Ag2La4HgSn in Pmmm by DFT-r2SCAN -> mean density of states in a window of roughly ±0.4 eV centred on E_F 0.903 states/eV per atom, highest Γ-point phonon frequency of the simulation cell 134.4 1/cm
Ag2SnS2Te in Cmc21 by DFT-PBEsol -> V/N 26.2 Å³/atom
MgMoF5 in C2/c by RS-DDH (remark: not the ground state) -> calculated widest gap in the density of states around E_F 5.829 eV, calculated HOMO-LUMO gap 5.829 eV, max. atomic spin moment m_s 2.631 μ_B
HfRhPtZn in I-4m2, neutral Pt on the Zn site (Pt_{Zn}), 32 atoms per supercell by DFT-r2SCAN -> mean density of states in a window of roughly ±0.4 eV centred on E_F 0.292 states/eV per atom